Calculated properties

- short-circuited metal-ferroelectric-metal capacitor of P4mm PbTiO3(001) with RuO2-terminated SrRuO3(001) as the metal, 17 cation planes thick, ending in PbO, cubic perovskite SrRuO3 strained to fit the film, abrupt single-domain model, with Ba in place of all the outermost cations at its top interface, polarized away from the top interface, at the interface that the polarization points toward: r2SCAN+rVV10 (remark: not checked against measurements) areal density of contacts between oxygen in the film and ruthenium in the electrode 6.6 per nm², minimum distance between O in the film and Ru in the electrode 2.09 angstrom, average contact length d_avg from oxygen in the film to ruthenium in the electrode 2.09 angstrom, areal density of contacts between lead in the film and ruthenium in the electrode 26.6 per nm², minimum distance between Pb in the film and Ru in the electrode 3.29 angstrom, average contact length d_avg from lead in the film to ruthenium in the electrode 3.29 angstrom
- (111)-oriented polar orthorhombic Hf0.5Zr0.5O2 (space group Pca2_1) between short-circuited (0001)-oriented ruthenium electrodes, 10 cation planes thick, ordered alloy, hcp Ru strained to fit the film, abrupt single-domain model, polarization counted from cubic fluorite, at the interface that the polarization points toward: r2SCAN+rVV10 (remark: not checked against measurements) areal density of contacts between oxygen in the film and ruthenium in the electrode 6.6 per nm², minimum distance between O in the film and Ru in the electrode 2.04 angstrom, average contact length d_avg from oxygen in the film to ruthenium in the electrode 2.08 angstrom, areal density of contacts between zirconium in the film and ruthenium in the electrode 17.7 per nm², minimum distance between Zr in the film and Ru in the electrode 2.95 angstrom, average contact length d_avg from zirconium in the film to ruthenium in the electrode 3.40 angstrom